Simulation summary

| Formula | Case | Functional | Remark | Initial-state In 1s binding-energy shift (relative to its element's mean in the defect-free film) [eV] | Initial-state In 1s binding-energy shift (relative to the same atom without the defect) [eV] |
|---|---|---|---|---|---|
| amorphous oxide with a metal composition of In:Ga:Zn = 3:2:1 | In atom (with a share of the trapped electrons; neighbours O at 2.08, 2.13 and 2.18 Å; nearest metal In at 2.92 Å; 1.67 Å from the defect) at an O vacancy (charge 0; the missing O was bonded to 4 In; nearest metals In at 1.7 Å, In at 2.1 Å, In at 2.1 Å, In at 2.3 Å and Ga at 3.3 Å) | r2SCAN | not checked against measurements; a learned potential made the glass; with the core hole its sign may differ | 0.33 | 0.47 |
| amorphous In-Ga-Zn oxide (In:Ga:Zn = 4:1:1) | In atom (bonded to 5 O and 1 H; to 6 O without the defect; 2.19 Å from the defect) at an O vacancy holding one H (charge +1; as H on metal; the missing O was bonded to 3 In; nearest metals In at 2.1 Å, In at 2.3 Å, In at 2.5 Å, In at 3.1 Å and In at 3.2 Å) | r2SCAN | not checked against measurements; a learned potential made the glass; without the cell's charged background, about 0.2 eV higher per unit of positive charge; with the core hole its sign may differ | 0.50 | 0.49 |
| amorphous In-Ga oxide (In:Ga = 1:1) | In atom (bonded to 5 O; 2.76 Å from the defect) at interstitial H (charge -1; as a hydroxyl; nearest metals In at 2.5 Å, In at 2.5 Å, In at 2.6 Å, In at 2.8 Å and Ga at 3.0 Å) | r2SCAN | not checked against measurements; a learned potential made the glass; metals trap two of the electrons, and in HSE06 such forms are almost never as stable as charge +1; includes a lasting rearrangement of the glass; without the cell's charged background, about 0.2 eV higher per unit of positive charge; with the core hole its sign may differ | 0.16 | -0.20 |
| amorphous oxide with a metal composition of In:Ga:Zn = 10:1:1 | In atom (bonded to 5 O; 2.49 Å from the defect) at an O vacancy holding one H (charge +1; as H on metal; the missing O was bonded to 4 In; nearest metals In at 2.0 Å, In at 2.5 Å, In at 2.6 Å, In at 3.4 Å and In at 4.2 Å) | r2SCAN | not checked against measurements; a learned potential made the glass; without the cell's charged background, about 0.2 eV higher per unit of positive charge; with the core hole its sign may differ | 0.44 | 0.01 |